DFT results

At the r2SCAN+rVV10 level, Y<sub>4</sub>Bi<sub>2</sub>Sb in I-42d shows an Y spin moment magnitude (with SOC) of 0.34 μ_B and a total spin magnetic moment with spin-orbit coupling of 2.83 μB per formula unit.
According to r2SCAN+rVV10 shifted to the HSE06 gap, NaLiGeBr<sub>4</sub> in Imma has a direct optical absorption onset E<sub>onset</sub> at 1 μm⁻¹ of 3.78 eV, a calculated excess of the optical onset over the energy gap of 0.36 eV, a direct optical absorption onset E<sub>onset</sub> at 10 μm⁻¹ of 4.14 eV, a 589 nm absorption coefficient due to k-conserving transitions of 0.00 per μm and an ideal PCE at 0.5 μm absorber thickness (direct transitions only) of 0.3 %.
At the DFT (r2SCAN) level, Sc<sub>2</sub>InN in P6<sub>3</sub>/mmc shows an In NQCC (absolute value) of 533 MHz, a highest ν<sub>NQR</sub>(In) of 88.8 MHz, an electric field gradient (EFG) V<sub>zz</sub> at nitrogen nuclei of 0.27 ×10²¹ V/m², an EFG asymmetry (N) of 0.00, a N NQCC (absolute value) of 0.132 MHz and a highest ν<sub>NQR</sub>(N) of 0.099 MHz.
According to DFT (r2SCAN), ZrFeAl<sub>3</sub> in Pnma has a second-order elastic constant C<sub>44</sub> of 92.1 GPa, a second-order elastic constant C<sub>55</sub> of 50.4 GPa and a second-order elastic constant C<sub>66</sub> of 72.9 GPa.